Simulation summary

tetragonal VP₂H₈Br₆ in No. 87 by r2SCAN+rVV10 → 4p orbital population per Br atom (occupied states) 5.4, bromine 4p band centre (filled states only, valence band top at zero) -1.75 eV
PbS in Pm-3m by DFT-r2SCAN → 6s orbital population per Pb atom (occupied states) 1.9, lead 6s band centre (filled states only, Fermi level at zero) -7.38 eV, 6p orbital population per Pb atom (occupied states) 1.5, 3p orbital population per S atom (occupied states) 4.7, sulfur 3p band centre (filled states only, Fermi level at zero) -1.90 eV
AgAlO2 in R3m by DFT-r2SCAN → 4d orbital population per Ag atom (occupied states) 9.8, silver 4d band centre (filled states only, valence band top at zero) -2.70 eV, 3p orbital population per Al atom (occupied states) 0.7, aluminum 3p band centre (filled states only, valence band top at zero) -4.15 eV, 2p orbital population per O atom (occupied states) 5.2, oxygen 2p band centre (filled states only, valence band top at zero) -3.06 eV
orthorhombic Ag₂PSe₃ in No. 19 by DFT-r2SCAN → 4d orbital population per Ag atom (occupied states) 9.9, silver 4d band centre (filled states only, valence band top at zero) -3.53 eV, 3p orbital population per P atom (occupied states) 3.0, 4p orbital population per Se atom (occupied states) 4.5, selenium 4p band centre (filled states only, valence band top at zero) -3.04 eV
Nb10Ga3Sn3 in Fmm2 by DFT-r2SCAN → 4d orbital population per Nb atom (occupied states) 4.3, niobium 4d band centre (filled states only, Fermi level at zero) -2.01 eV, 4s orbital population per Ga atom (occupied states) 1.0, gallium 4s band centre (filled states only, Fermi level at zero) -7.10 eV, 4p orbital population per Ga atom (occupied states) 2.3, gallium 4p band centre (filled states only, Fermi level at zero) -2.91 eV
tetragonal VNi₆Al in No. 123 by DFT-r2SCAN → 3d orbital population per V atom (occupied states) 3.9, vanadium 3d band centre (filled states only, Fermi level at zero) -2.98 eV, 3d orbital population per Ni atom (occupied states) 8.9, nickel 3d band centre (filled states only, Fermi level at zero) -2.28 eV, 3p orbital population per Al atom (occupied states) 2.5, aluminum 3p band centre (filled states only, Fermi level at zero) -4.44 eV
Hf2ZrN2 in R-3m by DFT-r2SCAN → 5d orbital population per Hf atom (occupied states) 2.7, hafnium 5d band centre (filled states only, Fermi level at zero) -2.29 eV, 4d orbital population per Zr atom (occupied states) 2.5, zirconium 4d band centre (filled states only, Fermi level at zero) -4.21 eV, 2p orbital population per N atom (occupied states) 4.1, nitrogen 2p band centre (filled states only, Fermi level at zero) -5.30 eV
tetragonal VNi₁₅Sn₄ in No. 123 by DFT-r2SCAN → 5p orbital population per Sn atom (occupied states) 3.0, tin 5p band centre (filled states only, Fermi level at zero) -4.71 eV
monoclinic La₂IrGa₃ in No. 8 by DFT-r2SCAN → 5d orbital population per La atom (occupied states) 2.1, lanthanum 5d band centre (filled states only, Fermi level at zero) -2.33 eV, 4f orbital population per La atom (occupied states) 0.2, lanthanum 4f band centre (filled states only, Fermi level at zero) -1.54 eV, 5d orbital population per Ir atom (occupied states) 8.0, iridium 5d band centre (filled states only, Fermi level at zero) -2.52 eV
hexagonal Y₃Mg₃PdZn₂ in No. 189 by DFT-r2SCAN → 4d orbital population per Y atom (occupied states) 2.4, yttrium 4d band centre (filled states only, Fermi level at zero) -1.43 eV, 4d orbital population per Pd atom (occupied states) 9.5, palladium 4d band centre (filled states only, Fermi level at zero) -3.22 eV, 3d orbital population per Zn atom (occupied states) 9.9, zinc 3d band centre (filled states only, Fermi level at zero) -7.11 eV
orthorhombic LaNi₅Sn₂ in No. 71 by DFT-r2SCAN → 5d orbital population per La atom (occupied states) 2.3, lanthanum 5d band centre (filled states only, Fermi level at zero) -2.46 eV, 4f orbital population per La atom (occupied states) 0.2, lanthanum 4f band centre (filled states only, Fermi level at zero) -1.60 eV, 3d orbital population per Ni atom (occupied states) 8.9, nickel 3d band centre (filled states only, Fermi level at zero) -1.70 eV
orthorhombic C₃H₅NO₂SZn in No. 19 by r2SCAN+rVV10 → 2p orbital population per N atom (occupied states) 4.1, nitrogen 2p band centre (filled states only, valence band top at zero) -5.46 eV, 1s orbital population per H atom (occupied states) 0.6, hydrogen 1s band centre (filled states only, valence band top at zero) -5.83 eV, 3d orbital population per Zn atom (occupied states) 10, zinc 3d band centre (filled states only, valence band top at zero) -5.11 eV
Ba2Co2Ge2N in P-1 by DFT-r2SCAN → 4p orbital population per Ge atom (occupied states) 3.3, germanium 4p band centre (filled states only, Fermi level at zero) -2.53 eV, 2p orbital population per N atom (occupied states) 4.2, nitrogen 2p band centre (filled states only, Fermi level at zero) -4.64 eV
rhombohedral LaRh₄Se₈ in No. 166 by DFT-r2SCAN → 5d orbital population per La atom (occupied states) 1.9, 4f orbital population per La atom (occupied states) 0.3, lanthanum 4f band centre (filled states only, Fermi level at zero) -1.52 eV, 4d orbital population per Rh atom (occupied states) 7.9, rhodium 4d band centre (filled states only, Fermi level at zero) -2.45 eV, 4p orbital population per Se atom (occupied states) 4.3
monoclinic Ti₂IrSe₆ in No. 12 by r2SCAN+rVV10 → 3d orbital population per Ti atom (occupied states) 2.7, titanium 3d band centre (filled states only, Fermi level at zero) -2.74 eV, 5d orbital population per Ir atom (occupied states) 7.6, iridium 5d band centre (filled states only, Fermi level at zero) -3.20 eV, 4p orbital population per Se atom (occupied states) 4.4, selenium 4p band centre (filled states only, Fermi level at zero) -3.08 eV
monoclinic Zr₂RuIn in No. 10 by DFT-r2SCAN → 4d orbital population per Zr atom (occupied states) 3.0, zirconium 4d band centre (filled states only, Fermi level at zero) -2.32 eV, 4d orbital population per Ru atom (occupied states) 7.3, ruthenium 4d band centre (filled states only, Fermi level at zero) -2.83 eV, 5s orbital population per In atom (occupied states) 1.1, indium 5s band centre (filled states only, Fermi level at zero) -6.07 eV
Ba2BiSnS5 in Cmc21 by r2SCAN+rVV10 → 5p orbital population per Ba atom (occupied states) 6.0, barium 5p band centre (filled states only, Fermi level at zero) -13.79 eV, 6s orbital population per Bi atom (occupied states) 1.9, bismuth 6s band centre (filled states only, Fermi level at zero) -11.48 eV, 6p orbital population per Bi atom (occupied states) 2.2, 5s orbital population per Sn atom (occupied states) 1.5
cubic NbFeIrZn in No. 216 by DFT-r2SCAN → 4d orbital population per Nb atom (occupied states) 4.5, niobium 4d band centre (filled states only, Fermi level at zero) -3.03 eV, 3d orbital population per Fe atom (occupied states) 6.8, iron 3d band centre (filled states only, Fermi level at zero) -2.40 eV, 5d orbital population per Ir atom (occupied states) 8.1, iridium 5d band centre (filled states only, Fermi level at zero) -3.41 eV
orthorhombic Mg₆Sn₅Bi in No. 71 by DFT-r2SCAN → 5s orbital population per Sn atom (occupied states) 1.8, tin 5s band centre (filled states only, Fermi level at zero) -7.16 eV, 5p orbital population per Sn atom (occupied states) 3.3, tin 5p band centre (filled states only, Fermi level at zero) -3.00 eV, 6s orbital population per Bi atom (occupied states) 1.9, bismuth 6s band centre (filled states only, Fermi level at zero) -11.32 eV
C24H14O4 in P-1 by r2SCAN+rVV10 → 2p orbital population per C atom (occupied states) 2.7, carbon 2p band centre (filled states only, valence band top at zero) -4.84 eV, 1s orbital population per H atom (occupied states) 0.7, hydrogen 1s band centre (filled states only, valence band top at zero) -5.61 eV, 2p orbital population per O atom (occupied states) 4.6, oxygen 2p band centre (filled states only, valence band top at zero) -3.66 eV
monoclinic CuCd₂F₈ in No. 12 by DFT-r2SCAN → 3d orbital population per Cu atom (occupied states) 8.6, copper 3d band centre (filled states only, valence band top at zero) -4.15 eV, 4d orbital population per Cd atom (occupied states) 9.9, cadmium 4d band centre (filled states only, valence band top at zero) -4.85 eV, 2p orbital population per F atom (occupied states) 5.6, fluorine 2p band centre (filled states only, valence band top at zero) -2.09 eV
Nb2Ni3Ge in P63/mmc by DFT-r2SCAN → 4p orbital population per Ge atom (occupied states) 3.2, germanium 4p band centre (filled states only, Fermi level at zero) -4.30 eV
cubic Co₃CdN in No. 221 by DFT-r2SCAN → 3d orbital population per Co atom (occupied states) 7.8, cobalt 3d band centre (filled states only, Fermi level at zero) -2.00 eV, 4d orbital population per Cd atom (occupied states) 10, cadmium 4d band centre (filled states only, Fermi level at zero) -9.16 eV, 2p orbital population per N atom (occupied states) 4.3, nitrogen 2p band centre (filled states only, Fermi level at zero) -6.60 eV
monoclinic SrTiVO₅ in No. 15 by r2SCAN+U → 3d orbital population per Ti atom (occupied states) 1.9, titanium 3d band centre (filled states only, valence band top at zero) -5.29 eV, 3d orbital population per V atom (occupied states) 3.0, vanadium 3d band centre (filled states only, valence band top at zero) -4.46 eV, 2p orbital population per O atom (occupied states) 5.0, oxygen 2p band centre (filled states only, valence band top at zero) -4.53 eV